Computed values

Calculations on the (111) surface of yttrium tetraboride (P4/mbm, tetragonal) with r2SCAN meta-GGA yield a work function of 3.14 eV. In experiments on YB4 (phase not stated), the work function is 3.2 eV (1530 to 1890 K, Richardson value, powder cathode on Ta after conditioning, thermionic emission).
Calculations on Ba3Mg8Sb(PO4)8 (P-1, triclinic) with r2SCAN0 (remark: the magnetic order is undecided) yield a largest atomic moment of 0.22 μB and a magnetisation of 0.02 T.
With B3LYP, we obtain for La16Bi15GaO48 (R3, rhombohedral) a volume of 20.1 Å³ per atom.
With G0W0@r2SCAN, we obtain for CsHgScTe3 (Cmcm, orthorhombic) a calculated band gap by G0W0 of 1.90 eV.
Calculations on the (001) surface of TaNiSi (Pnma) with the study of adsorption in HSE06+D4 (starting from r2SCAN's structures) yield an adsorption energy of H by HSE06+D4 of -1.22 eV.
Calculations on Ta3GeC (Cmcm, orthorhombic) with r2SCAN meta-GGA yield a formation energy of -0.57 eV per atom.
Calculations on Cd8Si9Sb15 (C2) (no spin) with HSEsol yield a calculated band gap of 0.00 eV.
Calculations on VCrGeC (P-3m1, trigonal) with DFT (PBEsol) yield a net magnetic moment of 0.00 μB per atom.
With HSE06 hybrid DFT, we obtain for ZnZrCl6 (P-31c, trigonal) a calculated least direct gap of 4.64 eV and a calculated band gap with spin-orbit coupling of 4.60 eV.
Calculations on SrAl2Si2 (P-3m1, trigonal) with r2SCAN meta-GGA yield a volume of 22.6 Å³ per atom.
Calculations on Pb2Mn3O8 (C2/m, monoclinic) with r2SCAN+rVV10 yield a barrier to sliding of 20.38 meV/Å² and a barrier to sliding, at the harder gap if there are two of 20.38 meV/Å².
With r2SCAN+rVV10, we obtain for HfAsSe (Immm, orthorhombic) a volume of 19.9 Å³ per atom.
With r2SCAN+rVV10, we obtain for Zr2Be17 (R-3m, rhombohedral) a shear modulus of 152 GPa and a Young's modulus of 329 GPa. In the lab, Zr2Be17 (R-3m) shows a Young's modulus of 310 GPa (266 K).
With r2SCAN meta-GGA, we obtain for Ti5TaB3 (C2/m, monoclinic) a formation energy of -0.30 eV per atom.
Calculations on K3IrO4 (P2/c, monoclinic) with r2SCAN meta-GGA yield a volume of 15.5 Å³ per atom.
Calculations on Ru2Be2Ga (P4/mbm, tetragonal) with r2SCAN meta-GGA yield a volume of 11.0 Å³ per atom.